Simulation summary

Within CCSD(T)//ωB97X-D3(BJ), the gas-phase dissociation CH2F → CH2 + F (remark: not checked against measurements) is found to have a bond dissociation energy at 0 K of 5.08 eV.
the gas-phase dissociation SiMe2(NH2) → SiMe(NH2) + CH3 was studied in r²SCAN-D4//ωB97X-D3(BJ) (remark: not checked against measurements), where its bond dissociation energy at 0 K equals 2.17 eV.
the removal of OAc from gaseous Ru(OAc)2 to leave Ru(OAc) was studied in ωB97M-V//ωB97X-D3(BJ) (remark: not checked against measurements), where its bond dissociation energy at 0 K equals 4.56 eV.
the gas-phase dissociation InH2(NMe2) → InH2 + NMe2 was studied in r²SCAN-D4//ωB97X-D3(BJ) (remark: not checked against measurements), where its bond dissociation energy at 0 K equals 2.46 eV.
Within B2GP-PLYP-D3(BJ)//ωB97X-D3(BJ), gas-phase AlH(OH)2 fragmenting into Al(OH)2 and atomic hydrogen (remark: not checked against measurements) is found to have a bond dissociation energy at 0 K of 3.58 eV.
Within PBE0-D3(BJ)//ωB97X-D3(BJ), the gas-phase dissociation Ru(dmbd)(CO)3 → Ru(dmbd)(CO)2 + CO (dmbd: 2,3-dimethylbutadiene) (remark: not checked against measurements) is found to have a bond dissociation energy at 0 K of 1.84 eV.
Within CCSD(T)//ωB97X-D3(BJ), gas-phase CHF2Br fragmenting into CHFBr and atomic fluorine (remark: not checked against measurements) is found to have a bond dissociation energy at 0 K of 5.02 eV.
Within r²SCAN-D4//ωB97X-D3(BJ), the gas-phase dissociation Si(CF3)Cl2 → Si(CF3)Cl + Cl (remark: not checked against measurements) is found to have a bond dissociation energy at 0 K of 3.57 eV.
Within r²SCAN-D4//ωB97X-D3(BJ), the gas-phase dissociation MoOCl(OMe) → MoOCl + OCH3 (remark: not checked against measurements) is found to have a bond dissociation energy at 0 K of 4.00 eV.
the gas-phase reaction (CuCl)2 → 2 CuCl was studied in CCSD(T)//ωB97X-D3(BJ) (remark: not checked against measurements), where its bond dissociation energy at 0 K equals 2.34 eV.
gas-phase TiF2(NH3) fragmenting into TiF(NH3) and atomic fluorine was studied in PBE0-D3(BJ)//ωB97X-D3(BJ) (remark: not checked against measurements; a ground state's spin is unsure), where its bond dissociation energy at 0 K equals 6.51 eV.
Within CCSD(T)//ωB97X-D3(BJ), the gas-phase dissociation tBuCOOH → CH3C(CH2)(CH3)C(O)OH + H (parent molecule: pivalic acid) (remark: not checked against measurements) is found to have a bond dissociation energy at 0 K of 4.34 eV.
the gas-phase dissociation SiHBr2 → SiHBr + Br was studied in ωB97M-V//ωB97X-D3(BJ) (remark: not checked against measurements), where its bond dissociation energy at 0 K equals 2.47 eV.
Within PBE0-D3(BJ)//ωB97X-D3(BJ), the gas-phase dissociation Pt(acac)2 → Pt(acac) + acac (acac: acetylacetonato) (remark: not checked against measurements) is found to have a bond dissociation energy at 0 K of 4.83 eV.
Within CCSD(T)//ωB97X-D3(BJ), gas-phase SeBr2 fragmenting into SeBr and atomic bromine (remark: not checked against measurements) is found to have a bond dissociation energy at 0 K of 1.94 eV.
Within ωB97M-V//ωB97X-D3(BJ), the gas-phase dissociation AlBrI2 → AlI2 + Br (remark: not checked against measurements) is found to have a bond dissociation energy at 0 K of 4.10 eV.
gas-phase C2HCl3 fragmenting into CCl2CH and atomic chlorine (parent molecule: trichloroethylene) was studied in ωB97M-V//ωB97X-D3(BJ) (remark: not checked against measurements), where its bond dissociation energy at 0 K equals 4.07 eV.
Within B2GP-PLYP-D3(BJ)//ωB97X-D3(BJ), gas-phase SeOF fragmenting into SeO and atomic fluorine (remark: not checked against measurements) is found to have a bond dissociation energy at 0 K of 3.29 eV.
Within ωB97M-V//ωB97X-D3(BJ), gas-phase GaFI fragmenting into GaI and atomic fluorine (remark: not checked against measurements) is found to have a bond dissociation energy at 0 K of 3.23 eV.
the gas-phase dissociation MnCp(OH) → MnCp + OH was studied in r²SCAN-D4//ωB97X-D3(BJ) (remark: not checked against measurements), where its bond dissociation energy at 0 K equals 4.03 eV.
Within ωB97M-V//ωB97X-D3(BJ), gas-phase AuI2 fragmenting into AuI and atomic iodine (remark: not checked against measurements) is found to have a bond dissociation energy at 0 K of 1.62 eV.
Within ωB97M-V//ωB97X-D3(BJ), the gas-phase dissociation AlCl(NMe3) → AlCl + NMe3 (remark: not checked against measurements) is found to have a bond dissociation energy at 0 K of 0.59 eV.
Within PBE0-D3(BJ)//ωB97X-D3(BJ), the gas-phase dissociation InH2(SiMe3) → InH2 + SiMe3 (remark: not checked against measurements) is found to have a bond dissociation energy at 0 K of 2.58 eV.
Within CCSD(T)//ωB97X-D3(BJ), the gas-phase dissociation Si(iBu)Cl2 → Si(iBu)Cl + Cl (remark: not checked against measurements) is found to have a bond dissociation energy at 0 K of 3.33 eV.
Within PBE0-D3(BJ)//ωB97X-D3(BJ), the gas-phase dissociation Hf(NH3) → Hf + NH3 (remark: not checked against measurements; an atom's spin-orbit lowering may be too small) is found to have a bond dissociation energy at 0 K of 0.66 eV.
Within PBE0-D3(BJ)//ωB97X-D3(BJ), the gas-phase dissociation ZnMe(NC4H8) → ZnMe + NC4H8 (ligand: pyrrolidino) (remark: not checked against measurements) is found to have a bond dissociation energy at 0 K of 2.75 eV.
the gas-phase dissociation InMe(O2CH) → In(O2CH) + CH3 was studied in r²SCAN-D4//ωB97X-D3(BJ) (remark: not checked against measurements), where its bond dissociation energy at 0 K equals 0.72 eV.
the gas-phase dissociation Si(iPr)Cl2 → SiCl2 + iPr was studied in ωB97M-V//ωB97X-D3(BJ) (remark: not checked against measurements), where its bond dissociation energy at 0 K equals 1.61 eV.
Within ωB97M-V//ωB97X-D3(BJ), the gas-phase dissociation Al(O2CH)3 → Al(O2CH)2 + O2CH (remark: not checked against measurements) is found to have a bond dissociation energy at 0 K of 6.18 eV.
gas-phase SbS2 fragmenting into SbS and atomic sulfur was studied in r²SCAN-D4//ωB97X-D3(BJ) (remark: not checked against measurements), where its bond dissociation energy at 0 K equals 2.71 eV.
the gas-phase dissociation EtCOMe → CH3C(O)CH2 + CH3 (parent molecule: 2-butanone) was studied in B2GP-PLYP-D3(BJ)//ωB97X-D3(BJ) (remark: not checked against measurements), where its bond dissociation energy at 0 K equals 3.51 eV.
the gas-phase dissociation IrCp(C2H4)2 → IrCp(C2H4) + C2H4 was studied in PBE0-D3(BJ)//ωB97X-D3(BJ) (remark: not checked against measurements), where its bond dissociation energy at 0 K equals 2.22 eV.